* orthorhombic TiSi(010) surface [Cmmm], 12.7 Å film: vdW-DF-cx (remark: doubtful: it includes the strain energy of another functional's geometry) E_surf 1.52 J/m2
* orthorhombic Na2SeO4 [Fddd]: PBE0 calculated bandgap 6.39 eV
* monoclinic WSSe [Cm], nanosheet, 3 layers: r²SCAN+D3(BJ) hole effective mass (harmonic mean over directions) 0.858 mₑ
* monoclinic Ti5S8 [C2/m], N substitutional on S (site 2 of 3), 1 in 16: vdW-DF-C09 (remark: doubtful: it includes the strain energy of another functional's geometry) substitution energy 0.44 eV